Simulation summary

[PBEsol] Mo self-diffusion along the Σ5 (210)[001] symmetric tilt grain boundary in bcc Mo (remark: the same calculation in r2SCAN missed its lab check): formation energy of the Mo vacancy = 0.59 eV